Calculated properties

AM05 run on Ag2ZnSnSTe3 (Cm, no. 8) (remark: doubtful: it includes the strain energy of another functional's geometry) finished: E_form = -0.19 eV per atom
r²SCAN+rVV10 run on Cr3Si (trichromium silicide) (Fm-3m, no. 225) (remark: doubtful: it includes the strain energy of another functional's geometry) finished: E_form = -0.14 eV per atom [experiment: Cr3Si (Pm-3n): formation enthalpy -33 kcal/mol (298 K)]
PBEsol run on Li2UO4 (lithium monouranate) (I4/mmm, no. 139) finished: E_form = -2.54 eV per atom [experiment: Li2UO4 (Pnma): formation enthalpy -1967.4 kJ/mol (298.15 K, solution calorimetry)]
r²SCAN run on B3P2Sb (P-4m2, no. 115) finished: E_form = -0.09 eV per atom